Simulation summary

tetragonal RaPb2F6 in I4/mmm, no. 139 was studied in hybrid DFT (HSE06), where its theoretical minimum direct band gap equals 5.99 eV, its theoretical SOC-corrected band gap equals 5.02 eV, its volumetric mass density equals 7.36 g/cc and its energy above the convex hull of competing phases equals 15 meV/atom.
Within hybrid DFT (HSE06), RbNaMg2H6 in Fm-3m is found to have a theoretical E_gap of 3.62 eV.
Within r2SCAN+rVV10, BSeBr in Pm is found to have an E_f of -0.28 eV atom⁻¹.
Tm6UO12 in R-3 was studied in DFT (r2SCAN) (remark: 4f moments left out), where its magnetization M equals 0.00 μ_B/atom.
In the lab, InSeCl (CdCl2 type, R-3m) shows a density of 4.52 g/cm³ (experimental density, not X-ray). monoclinic indium selenide chloride (InSeCl) in Cm, no. 8 was studied in HSE06+D3, where its theoretical minimum direct band gap equals 2.98 eV, its volumetric mass density equals 5.06 g/cc and its energy above the convex hull of competing phases equals 12 meV/atom.
Within DFT (r2SCAN), wurtzite lithium chloride is found to have a magnetization M of 0.00 μ_B/atom.
tetragonal Be2B3P7O24 in P-4, no. 81 was studied in r2SCAN+rVV10, where its volumetric mass density equals 2.18 g/cc, its energy above the convex hull of competing phases equals 38 meV/atom and its cohesion energy equals 5.82 eV atom⁻¹.
Within DFT (r2SCAN), tetragonal LuScS2 in I41/amd, no. 141 is found to have a pressure coefficient dν/dP of the highest optical mode at Γ of 5.89 cm⁻¹ per GPa, a −∂ln ω/∂ln V of the highest-frequency phonon at Γ of 1.98, a pressure coefficient of the highest-frequency Raman mode of 5.89 cm⁻¹ per GPa, a min. mode Gruneisen parameter at Γ (wavenumbers over 50 cm⁻¹) of 0.71, a hydrostatic bulk modulus of 107 GPa and a highest Γ-point phonon frequency without LO–TO splitting of 318 1/cm.